Computed values

compound & case & functional & remark & result \\
\hline
amorphous Si2N2O with 1.7 NH2, 3.4 OH and 3.4 NH per nm² & reaction O-H* + MoOCl4 → O-MoOCl3* + HCl, 1.18 nm² cell & HSE06-D3(BJ)//r2SCAN+rVV10 & not checked against measurements; its edge-sharing tetrahedra may be unusually reactive; one patch of a glass that a learned potential made; the adsorbed by-product has given its proton to another atom; the slab has a lower form & ΔE_r for forming the adsorbed products from the non-interacting reactants -1.39 eV; by-product desorption energy 0.72 eV \\
MoI* on Si-terminated t-MoSi2(112) & - & r2SCAN+rVV10//rev-vdW-DF2 & the same calculation in rev-vdW-DF2 missed its lab check & E_form (ref. Mo(s), HI(g), H2(g)) -1.82 eV \\
C dangling bond (backed by three Si, a C adatom over a second-layer C) with added F near the interface of SiO2 on the polar faces of 4H-SiC & 0.4 Å from interface 1 on the amorphous SiO2 side, Si-face (0001) 4H-SiC/SiO2 interface & HISS & one site in one model; the site was built around H, so may be tight; a lower structure may be missing; not checked against measurements & defect passivation energy (products minus reactants) for a molecular F2 reservoir, with E_F midway between the VBM and CBM of 4H-SiC -3.10 eV; passivation reaction energy (negative if exothermic) from HF, releasing 1/2 H2 (Fermi level at mid-gap of 4H-SiC) -0.06 eV \\
intermediate (IM) on the aqueous-phase pathway for Si–O bond breaking by HCl in the Si(OH)3-OSiH3 cluster model of SiO2 & 3 further explicit waters, etchant at 1 mol/L, its parts already together, associative path; at this point: adduct & B3LYP-D4/C-PCM & a structure keeps a stray imaginary mode & d(Si–O) for the bond to the leaving group 1.839 Å; length of the new Si-Cl bond 2.315 Å; angle subtended at the central atom by the added group and the leaving group 178 deg \\
Si substituting for Co at the coincidence interface of B20 CoSi(001) with TiN(001) & one antisite atom per 0.77 nm², matched at 4:9 surface cells, rotated by 0°, TiN strained by -2.4% and -2.4% & PBEsol & not checked against measurements; an idealized interface, with no sites tried inside the TiN; the interface was relaxed in a higher electronic state & impurity segregation energy at the most favourable site with respect to a substitutional lattice site in bulk CoSi (negative = exothermic) -2.12 eV \\
gaseous NiO(OH) & name: hydroxooxonickel & ωB97X-D3(BJ) & - & shortest Ni–O bond length (central atom to ligand) 1.663 Å; maximum Ni–O distance (central atom to ligand) 1.747 Å; bond angle ∠(O–Ni–O) 175 deg \\
amorphous form of Ga2O3 & O atom (of those within 4 Å) whose 1s level changes most at an O vacancy holding one H (charge -1; with two electrons trapped on metals) & r²SCAN & such values missed their lab check; a learned potential made the glass; some sites include a lasting rearrangement of the glass; most sites are probably less stable than at charge +1 & site-averaged magnitude of C_Q for ¹⁷O (12 sites) 5.11 MHz; minimum magnitude of the ¹⁷O quadrupolar coupling constant C_Q over 12 sites 2.99 MHz; maximum magnitude of the ¹⁷O quadrupolar coupling constant C_Q over 12 sites 7.38 MHz; ¹⁷O NQCC (C_Q) magnitude scatter (1σ, N = 12 sites) 1.13 MHz \\
N at the Σ19 (116)[1-10] symmetric tilt grain boundary in bcc Mo & 1.63 solute atoms per nm² & RPBE & the same calculation in r2SCAN missed its lab check & ΔE_seg of the lowest-energy segregation site vs. the most stable bulk Mo site (negative = favourable) -1.89 eV \\
amorphous Al2O3 surface at a coverage of 7.2 F atoms per nm² & surface F atom (bonded to Al, and to Al of the adsorbate; 0.4 Å above the adsorbate-free surface's top heavy atom) beside intact adsorbed AlEt3, coverage 0.90 × 10¹⁴ cm⁻² & HSE06 ΔSCF on r2SCAN+rVV10 geometries & its lab check passed, but had no case like this; one small patch, and a learned potential made the glass; the surface is metastable, as it has a lower form; partly dissociated, with a bond stretched by over 18%; a bond of the surface opens & F 1s core-electron binding energy (CEBE) from the adsorbate-free substrate's vacuum level on a scale anchored to one measured line 693.63 eV \\
amorphous Si4O5N2 network & reaction Si-O + HF → Si-F + H-O of one molecule with one Si-O bond, one bond chosen for a low TS, 1.64 Å long, coordination 3 O + 1 N at the attacked Si and 2 Si at the leaving O, angle at that O 94° & PBE0-D3(BJ) on r2SCAN+rVV10 geometries & barely checked against measurements; a learned potential made the glass; probably about 0.2 eV too low, to judge by coupled cluster on molecules & E_TS (vs. free gas + empty glass) 0.25 eV; E_a (from the molecule's lowest state next to the bond) 0.71 eV \\
CH3F adsorbed on Si-terminated Mo3Si(110) & - & r2SCAN+rVV10//rev-vdW-DF2 & the same calculation in rev-vdW-DF2 missed its lab check on binding energies & harmonic Gibbs free energy of adsorption at 10 Pa and 200 °C 0.67 eV; harmonic Gibbs free energy of adsorption at 10 Pa and 300 °C 0.87 eV; harmonic Gibbs free energy of adsorption at 10 Pa and 400 °C 1.07 eV \\
clean Pt(111) surface & one impact of a neutral 6.8 eV Xe atom, θ_i = 30° from the normal, impact parameters b_1 = 0.85 Å and b_2 = 1.93 Å (both top-layer Pt), T_s = 0 K & r2SCAN molecular dynamics & not checked against measurements; one trajectory, not a mean & number of substrate bonds left broken 0.00 \\